Computed values

| Formula | Space group | Case | Functional | Remark | top zone-centre optical mode [cm^-1] |
|---|---|---|---|---|---|
| ordered Mg₂In₀.₅Ga₀.₅AsN₄ | Pm | in the Mg₄InGaSb₂N₈ lattice | DFT (PBEsol) | without LO-TO splitting | 700 |